Computed values

PBE0-D3(BJ) predicts that the gas-phase reaction BF3(NMe3) → BF3 + NMe3 (remark: this method missed its lab check) has a bond dissociation enthalpy (BDE) at 298 K of 115.8 kJ/mol and a reaction entropy at 298 K and 1 bar of 176 J/(mol K).
PBE0-D3(BJ) gives the gas-phase reaction WO2Br2 → WOBr2 + O (remark: not checked against measurements; a ground state's spin is unsure) a bond dissociation enthalpy (BDE) at 298 K of 656.8 kJ/mol and a reaction entropy at 298 K and 1 bar of 159 J/(mol K).
r2SCAN-D4//PBE0-D3(BJ) predicts that the gas-phase reaction CrF4 → CrF3 + F has a bond dissociation enthalpy (BDE) at 298 K of 424.8 kJ/mol.
PBE0-D3(BJ) predicts that the gas-phase reaction TaCl4(NEt2) → TaCl4 + NEt2 (remark: not checked against measurements) has a bond dissociation enthalpy (BDE) at 298 K of 300.1 kJ/mol and a reaction entropy at 298 K and 1 bar of 198 J/(mol K).
ωB97M(2)//PBE0-D3(BJ) gives the gas-phase reaction Rh(MeCp)(C2H4)2 → Rh(MeCp)(C2H4) + C2H4 (remark: not checked against measurements) a bond dissociation enthalpy (BDE) at 298 K of 177.8 kJ/mol.
PBE0-D3(BJ) predicts that the gas-phase reaction V(NEtMe)4 → V(NEtMe)3 + NEtMe (remark: not checked against measurements) has a bond dissociation enthalpy (BDE) at 298 K of 270.2 kJ/mol and a reaction entropy at 298 K and 1 bar of 207 J/(mol K).
CCSD(T)//PBE0-D3(BJ) predicts that the gas-phase reaction GaCl2I → GaClI + Cl (remark: not checked against measurements) has a bond dissociation enthalpy (BDE) at 298 K of 394.1 kJ/mol.
PBE0-D3(BJ) predicts that the gas-phase reaction BiMe2Br → BiMe2 + Br (remark: not checked against measurements) has a bond dissociation enthalpy (BDE) at 298 K of 281.2 kJ/mol and a reaction entropy at 298 K and 1 bar of 125 J/(mol K).